1. hydroxylated ZnO (wurtzite) (0001), 5.6 bridging OH/nm^2, reaction O-H* + Ga(NMe2)3 → O-Ga(NMe2)2* + HNMe2 (first ligand exchange), A = 1.08 nm² per surface cell: r²SCAN+rVV10 (remark: the polar slab has an unscreened field) difference in zero-point energy between the transition state and the adsorbed state -0.01 eV, ZPE correction to the transition state energy, referenced to the separated reactants 0.03 eV, zero-point vibrational energy (ZPVE) correction to the adsorption energy of the reactant before it reacts 0.04 eV, ZPE correction to the reaction energy, separated reactants → separated products 0.08 eV
2. amorphous SiO2, one Ar atom, at one cell's bottleneck, in a ring of 8 Si and 8 O atoms, centred 2.03 Å from the nearest atom of the undisturbed glass, closest contact Ar to O 2.62 Å, at the transition state: r²SCAN+rVV10 (remark: a learned potential made the glass) rigid-host harmonic ω_max of the guest 230 cm-1, 2nd highest harmonic frequency from the guest-only partial Hessian 160 cm-1